- aqueous etch step in which OH⁻ breaks the Si-O bond of the Sn-silicate cluster SiF$_3$-OSn(OH)$_3$, plus 3 explicit H2O, etchant conc. 1 M, proceeding associatively: PBE0-D3(BJ)/SMD//B3LYP-D4 (remark: this method missed its lab check; the metal has fewer neighbors than in many solids, so may react far more easily than its film; the metal may hold too few waters; forms with a further bridge, which can be much lower, were left out) effective activation Gibbs energy at 25 °C (maximum rise above the lowest preceding minimum, reactants included) 30.4 kJ/mol, log10 of the pseudo-first-order Eyring rate constant per bond in s⁻¹ at 25 °C and 1 mol/L etchant 7.5
- one Pt atom on free-standing pristine monolayer 1H-WSe$_2$, at 6% biaxial tension: rev-vdW-DF2 on r²SCAN+rVV10 geometries (remark: the same calculation in r2SCAN+rVV10 missed its lab check) E$_{sheet}$ + E$_{free}$ atom − E$_{sheet}$+atom at the most stable site 3.80 eV, energy of the transition state for crossing the sheet, with the free atom as zero -2.72 eV
- wet-etch step in which aqueous HF$_2$⁻ breaks the Ge-O bond of the GeO$_2$ cluster model Ge(OH)$_3$-OGe(OH)$_3$, plus 2 explicit H2O, etchant conc. 1 M, proceeding associatively: r²SCAN-D4/SMD//B3LYP-D4 (remark: this method missed its lab check) effective activation Gibbs energy at 25 °C (maximum rise above the lowest preceding minimum, reactants included) 11.3 kJ/mol, log10 of the pseudo-first-order Eyring rate constant per bond in s⁻¹ at 25 °C and 1 mol/L etchant 10.8
- adsorbate-free Cu(110) surface, ordered monolayer of the carboxylic acid C13H26O2 (R-COOH → RCOO* + ½ H2, R = dodecyl), 5.58 molecules/nm², 1 per cell: rev-vdW-DF2 number of gauche defects in the chains 0 per cell, ⟨N$_{bonds}$⟩ (molecule–surface) 2 per molecule, average O–Cu bond length (molecule–surface) 1.94 Å
- non-crystalline GeO$_2$, one Ar atom, static structure, most stable location in one simulation box, center-to-nearest-atom distance in undisturbed glass: 2.87 Å, shortest contact: Ar···O 2.99 Å: r²SCAN+rVV10 (remark: a learned potential made the glass) highest harmonic vibrational wavenumber of the guest in the rigid glass 100 cm-1, guest harm. vib. freq. (2nd highest, glass fixed) 70 cm-1, rigid-host harmonic frequency ω of guest mode 3 (in descending order of frequency) 50 cm-1
- O$_6$Pb$_2$TiZr [R3m], Fe on the Pb site, substitutional 3a site bonded to 9 O, mean bond length at the site 2.77 Å, atoms exchanged with the pure elemental phases: HSE06 (remark: not converged with the cell's size; a lower state may be missing; a hybrid suits this metal reservoir poorly; not checked against measurements) formation energy E$_f$ of the defect with charge -2 for a Fermi level at the top of the valence band 6.26 eV
- vacant Si site near the boundary between HfSiO$_4$ and a Si(001) substrate, on the Si side, 8.6 Å from interface 1 (HfSiO$_4$ on the top (001) face of Si), site with 4 Si nearest neighbors: TASK (remark: one site in one model; shallow levels aren't counted; the defect moves or rebonds away from this site) equilibrium trap charge state with E$_F$ at E$_v$ of Si 0.00 e, equilibrium charge state at E$_F$ = E$_C$ in Si -2 e
- amorphous indium-gallium oxide (1:2 In:Ga), O atom (bonded to 2 In and 2 Ga; to 1 In and 2 Ga without the defect; 2.00 Å from the defect) at an O vacancy with one H 3.6 Å away (charge -1; as H on metal; the missing O was bonded to 1 In and 2 Ga; the metals nearest to the vacant site are In at 1.5 Å, Ga at 1.7 Å, In at 2.5 Å, Ga at 3.0 Å and Ga at 3.3 Å): r2SCAN (remark: such values missed their lab check; a learned potential made the glass; metals trap two of the electrons, and in HSE06 such forms are almost never as stable as charge +1) ¹⁷O quadrupolar coupling constant C_Q -2.92 MHz, asymmetry η$_Q$ of the quadrupole coupling tensor 0.84
- Re [P6$_3$/mmc], F at a vacancy trap site, relative to the vacancy-free host, F adjacent to 3 Re, HF as F source and H$_2$ as by-product: PBEsol on rescaled r²SCAN geometries (remark: not checked against measurements) solution energy without ZPE correction 4.74 eV, energy of dissolution (r2SCAN ZPVE included) 4.68 eV
- reaction OH* → H* + O* on Al/Rh-terminated RhAl(110) precovered with 5.9 Al(CH3) per nm², slab cell with a surface area of 1.01 nm²: rev-vdW-DF2 (remark: not checked against measurements; the surface itself rearranges; an adsorbed state may be short-lived) reaction energy at infinite separation of the adsorbed species 1.28 eV
- HF* dissociation to F* + H* on F-precovered (16.3 nm⁻²) Si-terminated NbSi$_2$(10-12), slab cell with a surface area of 1.53 nm²: harmonic transition-state theory on RPBE//rev-vdW-DF2 (remark: the surface itself rearranges; the layer has a lower arrangement that the search missed; the barrier may be too high, as the path starts above the reactants' lowest state; the layer rearranges into a higher form than its reference, and a lower one may exist; may include a further rebuilding of the surface) base-10 logarithm of the forward reaction rate constant in s⁻¹ at 200 °C -4.7, base-10 logarithm of the forward reaction rate constant in s⁻¹ at 300 °C -1.9, base-10 logarithm of the forward reaction rate constant in s⁻¹ at 400 °C 0.1
- bare TiN(100), ordered monolayer of the thiol C11H22S (R-SH → RS* + ½ H2, R = undec-10-enyl): rev-vdW-DF2 (remark: this kind of calculation missed its lab check) coverage Γ of lowest E per molecule (tested at 3.2, 3.74 and 4.48) 3.20 molecules/nm²
- zinc-blende AsGa [F-43m], Pt in an interstitial position, charge +1, spin 1/2, about C1 symmetry, nucleus: As with 4 Ga at 2.41 to 2.47 Å, 3.93 Å from the atom with the most spin: DD-PBE0 on HSE06 geometries (remark: the isotropic part lacks core polarization) isotropic part of the ⁷⁵As hyperfine interaction 14.4 MHz, b(⁷⁵As) (anisotropic hf term, A∥ = a + 2b) 11.7 MHz
- MgSe$_2$Zn [P-4m2], Ta on the Mg site, alloy with ordered site occupancies, growth conditions best suited to forming the defect, μ_Ta − μ_Ta(elemental) = -0.11 eV, μ_Mg − μ_Mg(elemental) = -1.5 eV: r²SCAN+rVV10 with HSE06 band edges (remark: the defect may not keep this charge in a larger cell; not checked against measurements) formation energy E$_f$ of the defect with charge -2 for a Fermi level at the top of the valence band 9.61 eV
- 4H-CSi, N on the C site next to a C vacancy, hexagonal and quasi-cubic C sites, net spin 0 μB at charge +1 and 1 μB at charge 0, metastable configuration at charge +1: HSE06 (remark: such energies were too low in their lab check) photon energy of vertical emission on electron capture at charge +1, if radiative 0.87 eV, vertical photoionization energy for electron emission from charge state 0 2.02 eV, E$_{em}$^vert (h⁺ capture, initial q = 0) 1.13 eV, vertical photoionisation energy for hole release from charge state +1 2.27 eV
- Al_ads on free-standing monolayer puckered GeS: r²SCAN+rVV10 (remark: the same atoms are lower as another defect; not checked against measurements) E$_{form}$ (neutral, fcc Al reference) 1.83 eV
- the reaction Rh(C2H4)2(Cp)* → Rh(cyclo[CCHCHCHCH])(C2H4)2* + H* on Rh(211) precovered with 7.9 NH per nm², 1.78 nm² cell: rev-vdW-DF2 d(C–H) at the transition state for the bond being cleaved 1.62 Å, TS imaginary mode frequency with a frozen slab (absolute value) 841 cm-1, net Bader charge of the adsorbate at the transition state -0.17 e, ZPE correction to the forward barrier -0.15 eV
- TiSi [Pnma], Pd migration by the vacancy mechanism, on Ti's site, paired with a vacancy of Ti, axes b < c < a, rich limits set by the pure elements or spontaneous vacancies, ignoring other compounds: PBEsol on r²SCAN geometries (remark: the same calculation in r2SCAN missed its lab check; diffusion in real samples may be far faster) diffusion activation energy at the equilibrium vacancy concentration under Ti-rich conditions 6.29 eV, diffusion activation energy at the equilibrium vacancy concentration under Si-rich conditions 4.58 eV
- β-Ga$_2$O$_3$ [C2/m], P on the O site, on the O site with 4 Ga neighbours at a mean 2.01 Å, and after taking an electron on the O site with 3 Ga neighbours at a mean 1.87 Å, net spin 0 μB at charge +7 and 1 μB at charge +6: HSE06 (remark: it has rearranged away from the named sites; the same atoms are lower as another defect; one charge is never the lowest (negative U); an unsure charge correction; such values missed their lab check) reorganization energy in charge state +7, from the optimized geometry of charge state +6 2.50 eV
- tetragonal (P42/nmc) ZrO2 with Ca on 6.25% of the cation sites and compensating vacancies on 3.12% of the O sites, clamped to the polar phase's (111) plane at 0% biaxial strain, in its own lowest orientation, one quasi-random Zr30Ca2O62 cell: r2SCAN (remark: the same calculation in r2SCAN+rVV10 missed its lab check; the tetragonal cell is distorted, and is tetragonal only on average) mean strain-clamped static permittivity, electronic plus ionic 44.8, out-of-plane static permittivity at fixed strain, fourfold axis about 55° from the film normal 38.7, minimum principal static dielectric constant (clamped, constant strain) 23.3, intermediate principal static dielectric constant at constant strain 40.2, largest principal static ε$_r$ at constant strain 70.9
- amorphous Ta3N5, one Ar atom, at one cell's bottleneck, in a ring of 5 Ta and 5 N atoms, centred 1.68 Å from the nearest atom of the undisturbed glass, closest contact Ar to N 2.50 Å: PBE0-D3(BJ) on r²SCAN+rVV10 geometries (remark: not checked against measurements; a learned potential made the glass; bonds of the glass change; a lower path may be missing) permeation activation energy E$_P$ (maximum along the most favorable pathway through the glass, measured from the free gas) 4.50 eV, migration barrier from the lowest-energy site to the highest saddle point on the most favorable path through the glass 4.44 eV
- incoming O atom adsorbed on Mo(321) with 3.0 (CH$_3$)$_3$CN per nm² already on the surface, slab cell with a surface area of 1.67 nm²: RPBE//rev-vdW-DF2 (remark: the same calculation in rev-vdW-DF2 missed its lab check on clean surfaces; the layer has a lower arrangement that the search missed; the search may have missed a lower arrangement of the layer) E$_f$ (vs. H$_2$O(g), H$_2$(g)) -1.27 eV
- 5-atom Ni nanocluster on the (101) face of α-cristobalite SiO$_2$ carrying 2.4 Me3SiO groups/nm² and 2.4 OH groups/nm², most stable cluster geometry obtained, surface reaction not included: PBEsol (remark: the same calculation in r2SCAN+rVV10 missed its lab check; may include a change of the surface itself; an atom lies within the surface; includes the cost of raising sunken adatoms to the surface; rests on an intact structure that is metastable against reacting with the surface) binding energy per atom relative to isolated adatoms (positive = bound) 0.78 eV, ΔE for detaching one adatom to infinite separation on the surface 1.17 eV
- step H$_2$O* → OH* + H* on O-precovered CsCl-type RuSi(110) (Ru/Si termination, 13.4 O nm⁻²), slab cell with a surface area of 0.97 nm²: rev-vdW-DF2 (remark: this method missed its lab check on clean surfaces' barriers; the layer has a lower arrangement that the search missed; the surface itself rearranges; the layer rearranges into a higher form than its reference, and a lower one may exist; may include a further rebuilding of the surface; any barrier to entering the layer is left out) transition-state energy relative to the gas-phase reactant 0.17 eV
- HfO$_4$Zr [Pc], La on the Zr site next to W on the Hf site, polar orthorhombic phase, Hf and Zr in alternate (001) planes, charge -2, spin 3/2, about C1 symmetry, nucleus: Zr with 7 O at 2.05 to 2.22 Å, 3.48 Å from the atom with the most spin: DD-PBE0 on HSE06 geometries net unpaired spin inside the atomic Voronoi polyhedron 0.011 electrons
- Y-doped monoclinic HfO$_2$ (P21/c) with Y on 6.25% of cation sites and charge-compensating vacancies on 1.56% of O sites, film constrained in plane to the (001) net of the polar phase, biaxially strained by -2%, own lowest-energy orientation, alloy modeled by one Hf$_{30}$Y$_2$O$_{63}$ SQS: LDA (remark: not checked against measurements) film energy relative to the polar orthorhombic phase (Pca2_1) film -25.3 meV per formula unit
- amorphous Ga-Zn oxide (Ga:Zn = 1:2), Ga atom (with a share of the trapped electrons; neighbours O at 1.88, 1.95 and 1.97 Å; nearest metal Zn at 2.40 Å; 5.83 Å from the defect) at interstitial H (charge -1; as a hydroxyl; nearest metals Zn at 2.2 Å, Zn at 2.4 Å, Zn at 2.5 Å, Zn at 2.6 Å and Zn at 2.7 Å): r2SCAN (remark: not checked against measurements; a learned potential made the glass; metals trap two of the electrons, and in HSE06 such forms are almost never as stable as charge +1; includes a lasting rearrangement of the glass; without the cell's charged background, about 0.2 eV higher per unit of positive charge; with the core hole its sign may differ) initial-state ΔBE(Ga 1s) vs. the Ga mean in the defect-free film -0.15 eV, defect-induced initial-state shift in the Ga 1s binding energy of the same atom -0.64 eV
- amorphous gallium-zinc oxide (1:1 Ga:Zn), H atom (of a hydroxyl; nearest O at 0.974 and 1.95 Å; its O has Zn at 2.06 Å (which has 5 O), Zn at 2.08 Å (4 O), Ga at 2.09 Å (5 O)) at interstitial H (charge -1; as a hydroxyl; nearest metals Zn at 2.5 Å, Ga at 2.6 Å, Ga at 2.6 Å, Zn at 2.7 Å and Zn at 2.9 Å): LAK on r²SCAN geometries (remark: such values missed their lab check, which had only other elements; a learned potential made the glass; metals trap two of the electrons) ²H QCC (C_Q) 0.267 MHz, asymmetry η$_Q$ of the quadrupole coupling tensor 0.06
- (0001)-oriented β-Si$_3$N$_4$ covered by OH and NH species at respective areal densities of 6.0 and 6.0 per nm², etch step (*N)2(*NH)Si(OH) + HF(g) + NH3(g) → (*N)(*NH)SiF(OH) + *NH + NH3(g) (HF breaking the Si-N back bond (to *N), with NH3 as the proton's relay), A$_{cell}$ = 1.50 nm²: HSE06-D3(BJ)//r²SCAN+rVV10 with a ωB97M-V cluster correction (remark: r2SCAN+rVV10 missed its lab check on barriers; a higher saddle may lie on the way; a proton is already shared or passed in the adsorbed state; the saddle covers only a later part of the step; the surface is metastable, as it has a lower form) reaction barrier measured from the adsorbed initial state 1.50 eV, effective activation energy E$_a$,eff (largest rise from any state to any subsequent state, desorption included) 1.50 eV
- reaction SiH3CH3* → CH3* + SiH3* on Si-terminated MnP-type RhSi(011) (axes b < a < c) precovered with 10.1 F per nm², slab cell with a surface area of 1.58 nm²: RPBE//rev-vdW-DF2 (remark: the layer has a lower arrangement that the search missed; the saddle has no imaginary mode on a rigid slab; the surface itself rearranges; counts from the reactant's rearranged layer; the top may be too high, as its layer is in a higher form than the reactant's; may include a further rebuilding of the surface) transition-state energy relative to the gas-phase reactant 2.09 eV
- the reaction Ru(CH2CHCHCH2)(CO)3* → Ru(CO)3* + CH2CHCHCH2* on Ru(0001): rev-vdW-DF2 (remark: this method missed its lab check; a ligand is bound by another atom than usual) activation energy (E$_a$) relative to the adsorbed reactant state 0.32 eV
- amorphous indium-zinc oxide (2:1 In:Zn), O atom (bonded to 3 In and 1 Zn; 1.74 Å from the defect) at interstitial H (charge -1; as a hydroxyl; nearest metals In at 2.4 Å, In at 2.5 Å, In at 2.6 Å, Zn at 2.6 Å and In at 2.9 Å): HSE06 on r²SCAN geometries (remark: such values missed their lab check; a learned potential made the glass; the structure isn't a minimum in HSE06; it may ionize in a larger cell; metals trap two of the electrons, and in HSE06 such forms are almost never as stable as charge +1; includes a lasting rearrangement of the glass) ¹⁷O quadrupolar coupling constant C_Q -2.40 MHz